Simulation summary

At the DFT (r2SCAN) level, the (0001) facet of Cr3C2 (chrome carbide) (R-3c) (6.8 Å thick film) shows a surface energy of 2.90 J m-2.

According to hybrid DFT (HSE06), the (100) facet of In-Sn compound In3Sn (I4/mmm) (9.4 Å thick film) (remark: doubtful: it includes the strain energy of another functional's geometry) has a surface energy of 0.41 J m-2.

At the WC level, the (10-11) facet of Ca3N2 (calcium nitride) (P-3m1) (17.8 Å thick film) (remark: doubtful: it includes the strain energy of another functional's geometry) shows a surface energy of 0.74 J m-2.

According to DFT (r2SCAN), the (11-20) facet of AlAs4Ga4Sb (R3m) (6.1 Å thick film) has a surface energy of 0.71 J m-2.